Simulation summary

Task: estimate the r2SCAN+D3(BJ) result for a neutral Se vacancy (site 9 of 9) in Hf4SnSe9Te (Cm) (30-atom cell).
Answer: mean outward shift of the defect site's first shell of neighbours 0.332 Å and largest shift of a host atom 0.359 Å

Q: What does GGA-PBEsol give for TiMnAl2 (P4/mmm)?
A: The formation energy is -0.3 eV per atom.

Task: estimate the SevenNet-0 (machine-learned potential) result for a neutral Ga-on-N antisite (Ga_N) in ordered Sc3.5Ga1.5N (Cmmm) (24-atom supercell, referenced to the pure elements) (remark: doubtful: it relaxed to a cell whose proportions differ from the given one's by over 8%).
Answer: formation energy 5.6 eV

Q: What does r²SCAN give for La2Rh3CuAl4 (P-4m2)?
A: The lattice constant a is 4.289 Å and the lattice constant c is 10.25 Å.

Task: estimate the GGA-PBEsol result for the (010) surface of BaPbHgO2Br2 (Cm) (4.1 Å film).
Answer: computed smallest direct gap 3.286 eV

Task: estimate the r²SCAN result for the RbMnP(100) surface (P4/nmm) (film thickness 13.4 Å).
Answer: work function 2.6 eV

Task: estimate the MS1 result for the (110) surface of Mg2V2O7 (C2/m) (5.0 Å film).
Answer: computed smallest direct gap 3.315 eV

Q: What does GGA-PBEsol give for the (001) surface of FePt2 (I4/mmm) (17.0 Å film)?
A: The mean distance to the nearest neighbour is 2.607 Å, the distance between the film's outermost nuclei is 14.78 Å and the shortest distance between two atoms is 2.583 Å.

Task: estimate the PET-OMat-S (machine-learned potential) result for CoNi (P-6m2).
Answer: volume 11 Å³ per atom

Q: What does r²SCAN give for a Sn dopant on a Ta site (Sn_Ta) in TaSi2 (P3112) (site fraction 1/9)?
A: The density of states within about 0.4 eV of the Fermi level is 0.298 states/eV per atom.

Q: What does rMS-RPBEl give for Ba3Hf2MnO9 (P-3m1) (remark: doubtful)?
A: The hole mass (harmonic mean over directions) is 1.676 m_e.

Q: What does r²SCAN give for a neutral Ni-on-Y antisite (Ni_Y) in YNiO3 (R-3c) (40 atoms/cell) (remark: doubtful)?
A: The spin polarisation near the Fermi level is 5.55 %.